{"formula": "CdZnSnO4", "sg": "Pmma", "case": "neutral Zn vacancy, 28-atom cell", "xc": "WC", "M_tot per cell [μ_B]": 1.997, "largest local spin magnetic moment μ_spin [μ_B]": 0.504}
{"formula": "HfZrSi2O8", "sg": "I-4m2", "case": "B_Si center (site 2 of 2), 16.7% B", "xc": "LAK", "M_tot per cell [μ_B]": 1, "largest local spin magnetic moment μ_spin [μ_B]": 0.202}
{"formula": "CaZrTa2O8", "sg": "C2", "case": "Mo_Ta center (site 2 of 2), 1 in 4", "xc": "WC", "M_tot per cell [μ_B]": 1, "largest local spin magnetic moment μ_spin [μ_B]": 0.726}
{"formula": "Mg2SnSiN4", "sg": "I-4", "case": "In_Si center, 1 in 4", "xc": "DFT-PBEsol", "M_tot per cell [μ_B]": 1, "largest local spin magnetic moment μ_spin [μ_B]": 0.117}
{"formula": "GaAl3Sb2As2", "sg": "Pm", "case": "neutral V_Al center (site 3 of 3), 32-atom cell", "xc": "PBEsol+D3", "remark": "doubtful: the moment doesn't fit the electron count, so bands are partly filled on this k-mesh", "M_tot per cell [μ_B]": 0.897, "largest local spin magnetic moment μ_spin [μ_B]": 0.144}
{"formula": "Li4H3ZnN3", "sg": "Imm2", "case": "C_N center (site 1 of 2), 8.33% C", "xc": "DFT-PBE", "M_tot per cell [μ_B]": 1, "largest local spin magnetic moment μ_spin [μ_B]": 0.329}
{"formula": "HfTiN2Cl2", "sg": "Pmm2", "case": "neutral V_Cl center (next to 2 Ti), 24-atom cell", "xc": "DFT-PBEsol", "remark": "doubtful: the moment doesn't fit the electron count, so bands are partly filled on this k-mesh", "M_tot per cell [μ_B]": 0.778, "largest local spin magnetic moment μ_spin [μ_B]": 0.168}
{"formula": "LuAl3O6", "sg": "R3", "case": "neutral V_Lu center, 40-atom cell", "xc": "mBJ", "M_tot per cell [μ_B]": 3, "largest local spin magnetic moment μ_spin [μ_B]": 0.704}
{"formula": "ScAlN2", "sg": "Cm", "case": "Mg_Sc center (site 3 of 3), 1 in 6", "xc": "TPSS", "M_tot per cell [μ_B]": 0.998, "largest local spin magnetic moment μ_spin [μ_B]": 0.311}
{"formula": "Li5CuO2S", "sg": "P4/mmm", "case": "neutral S_Cu center, 36-atom cell", "xc": "DFT-PBE", "M_tot per cell [μ_B]": 1, "largest local spin magnetic moment μ_spin [μ_B]": 0.314}
{"formula": "ZnCdTi2O6", "sg": "R3", "case": "neutral V_Zn center, 40-atom cell", "xc": "DFT-PBEsol", "M_tot per cell [μ_B]": 2, "largest local spin magnetic moment μ_spin [μ_B]": 0.114}
{"formula": "Al3AsSb2", "sg": "P-4m2", "case": "neutral Al_i center, 24-atom cell", "xc": "hybrid DFT (HSE06)", "remark": "doubtful", "M_tot per cell [μ_B]": 0.250, "largest local spin magnetic moment μ_spin [μ_B]": 0.032}
{"formula": "rhombohedral graphite (C)", "sg": "R-3m", "case": "neutral C vacancy, 32-atom cell", "xc": "DFT-PBEsol", "remark": "doubtful: the moment doesn't fit the electron count, so bands are partly filled on this k-mesh", "M_tot per cell [μ_B]": 0.889, "largest local spin magnetic moment μ_spin [μ_B]": 0.093}
{"formula": "Ga2Te2S", "sg": "Cc", "case": "neutral V_Ga center (next to 2 S and 2 Te), 40-atom cell", "xc": "DFT-PBE", "remark": "doubtful: the moment doesn't fit the electron count, so bands are partly filled on this k-mesh", "M_tot per cell [μ_B]": 0.651, "largest local spin magnetic moment μ_spin [μ_B]": 0.098}
{"formula": "KSn2AsBr2", "sg": "P-6m2", "case": "neutral V_Br center, 24-atom cell", "xc": "DFT-PBE", "remark": "doubtful: the moment doesn't fit the electron count, so bands are partly filled on this k-mesh", "M_tot per cell [μ_B]": 0.553, "largest local spin magnetic moment μ_spin [μ_B]": 0.135}
{"formula": "rock-salt strontium sulphide", "case": "Sc_Sr center, 1 in 16", "xc": "DFT-PBE", "remark": "doubtful: the moment doesn't fit the electron count, so bands are partly filled on this k-mesh", "M_tot per cell [μ_B]": 0.778, "largest local spin magnetic moment μ_spin [μ_B]": 0.246}